Calculated properties

| Crystal | Symmetry | Method | Remark | Energy of mixing from Si2GeN4 and ZrSi2N4 in the I-42d structure [meV/atom] |
|---|---|---|---|---|
| ZrSi4GeN8 | I-4 | PBE | doubtful: the cell and its end members may not have kept one structure | 68.18 |